Simulation summary

compound & system & theory & remark & spin-up minus spin-down s-electron count in the atomic PAW sphere [electrons] \\
\hline
low-density non-crystalline InGaZnO$_{4}$ (mass density 4.75 g/cm³) & H atom (no metal; nearest O at 2.91 and 3.33 Å; H at 0.747 Å) at an O vacancy holding two H (charge +1; as H2; the missing O was bonded to 1 Ga and 2 Zn; nearest metals Ga at 1.8 Å, Zn at 2.6 Å, Zn at 2.8 Å, In at 3.1 Å and Ga at 3.7 Å) & r²SCAN & a learned potential made the glass; the structure isn't a minimum in HSE06; this form is never the stable one in HSE06 & 0.001 \\